Simulation summary

When beryllium selenide (BeSe) in P42/mnm is calculated with AFQMC, the cohesion energy is 4.022 eV per atom. As measured, BeSe (F-43m) has a cohesive energy of 725 kJ/mol, or 3.76 eV per atom (heats of formation).

We ran AFQMC on Br in P21/c and found that its cohesion energy is 1.356 eV per atom. Measurements on Br (solid, Cmce) find a cohesive energy of 1.22 eV per atom (heat of sublimation).

We ran AFQMC on Li2AgPSe4 in I-42m and found that its cohesion energy is 3.166 eV per atom.

We ran AFQMC on zinc-blende InP in F-43m and found that its cohesion energy is 3.386 eV per atom. In the lab, it shows a cohesive energy of 3.3 eV per atom (zincblende).

We ran AFQMC on boron nitride (BN) in F-43m and found that its cohesion energy is 6.784 eV per atom. Measurements on BN (F-43m) find a cohesive energy of 6.7 eV per atom (zincblende).

We ran AFQMC on BaP3 in C2/m and found that its cohesion energy is 3.914 eV per atom.

We ran AFQMC on MgSF in C2/m and found that its cohesion energy is 4.121 eV per atom.

We ran AFQMC on Na3HF2 in P-3m1 and found that its cohesion energy is 3.300 eV per atom.

We ran AFQMC on rubidium iodate (RbIO3) in R3m and found that its cohesion energy is 3.099 eV per atom.

We ran AFQMC on ordered Sr0.5Ca0.5S in R-3m and found that its cohesion energy is 4.849 eV per atom.

When Al2PSbO8 in Cmmm is calculated with AFQMC, the cohesion energy is 5.367 eV per atom.

When GeGaSbSe in P3m1 is calculated with AFQMC, the cohesion energy is 3.385 eV per atom.

We ran AFQMC on Rb2H2SSe in Pm and found that its cohesion energy is 2.877 eV per atom.

When cubic aluminium phosphide is calculated with AFQMC, the cohesion energy is 4.305 eV per atom. Experimentally, it has a cohesive energy of 4.26 eV per atom (bulk 3D crystal).

When strontium dioxide (SrO2) in Cmcm is calculated with AFQMC, the cohesion energy is 4.431 eV per atom.

When CsH2P in Cm is calculated with AFQMC, the cohesion energy is 2.628 eV per atom.

We ran AFQMC on Na2HOCl in P4mm and found that its cohesion energy is 3.459 eV per atom.

We ran AFQMC on ordered Sr0.5Ca0.5O in I41/amd and found that its cohesion energy is 5.341 eV per atom.

When SrAs2SeS3 in P1 is calculated with AFQMC, the cohesion energy is 3.503 eV per atom.

We ran AFQMC on BaSnS2 in Pm and found that its cohesion energy is 4.348 eV per atom.

We ran AFQMC on AlAsGeSe in P3m1 and found that its cohesion energy is 3.762 eV per atom.

When ordered Rb0.5Na0.5MgP in P4mm is calculated with AFQMC, the cohesion energy is 2.744 eV per atom.

We ran AFQMC on antiferroelectric NaCN in Pmmn and found that its cohesion energy is 4.845 eV per atom.

When LiNbO3-type zinc metagermanate in R3c is calculated with AFQMC, the cohesion energy is 4.488 eV per atom.

When Ba2Se3S in P1 is calculated with AFQMC, the cohesion energy is 4.030 eV per atom.

We ran AFQMC on H4PF in P-43m and found that its cohesion energy is 2.796 eV per atom.

When B1 silver(I) chloride is calculated with AFQMC, the cohesion energy is 2.792 eV per atom. In experiments on it, the cohesive energy is 127.5 kcal/mol (NaCl type).

We ran AFQMC on zinc-blende tin monocarbide and found that its cohesion energy is 4.809 eV per atom.

When AlSb in F-43m is calculated with AFQMC, the cohesion energy is 3.482 eV per atom. In experiments on it, the cohesive energy is 652 kJ/mol, or 3.38 eV per atom (heats of formation).

When AgBGeO4 in I-4 is calculated with AFQMC, the cohesion energy is 5.170 eV per atom.

When AgNCO in Cmcm is calculated with AFQMC, the cohesion energy is 4.049 eV per atom.

When ordered K0.5Rb0.5CaAs0.5Sb0.5 in P4mm is calculated with AFQMC, the cohesion energy is 2.800 eV per atom.